* Y₃Au₃Sb₄ (space group I-43d, cubic): r²SCAN+rVV10 net moment 0.00 μB per atom
* Sc₃Ti₅N₈ (space group R-3m, rhombohedral): r2SCAN net moment 0.00 μB per atom
* olivine-type calcium orthogermanate: r²SCAN+rVV10 net moment 0.00 μB per atom
* Mg₂PbSiAs₄ (space group I-4, tetragonal): r²SCAN+rVV10 net moment 0.00 μB per atom